Calculated properties

diffusion of the pair of substitutional Cl and a vacancy on Ru sites along the Σ5 (310)[001] symmetric tilt grain boundary in CsCl-type RuAl / RPBE (remark: not checked against measurements) / point-defect segregation energy from bulk RuAl (negative if exothermic) -2.32 eV
diffusion of the Al self-interstitial along the coincidence interface of RuAl(110) with O-terminated α-quartz SiO2(0001), commensurate 10:6 interface supercell, rotated 0°, SiO2 strained 1.1%/-1% / RPBE (remark: the same calculation in r2SCAN missed its lab check; an idealized interface; not relaxed in its magnetic state; the defect's lowest form includes an antisite, and might come apart; the interface was relaxed in a higher electronic state) / point-defect segregation energy from bulk RuAl (negative if exothermic) -5.02 eV